Computed values

Calculations on La₆Al₇ [R-3m] with DFT (r2SCAN) yield a (ρλ)_max (worst transport axis) of 37.7 ×10⁻¹⁶ Ω m² and a spin polarisation of the current of -1 %.

With DFT (r2SCAN), we obtain for Ca₃Al₂Ge₃ [Cmcm] a R at λ = 450 nm of 54 %, a R at λ = 550 nm of 49 %, a R at λ = 633 nm of 45 % and a R at λ = 650 nm of 45 %.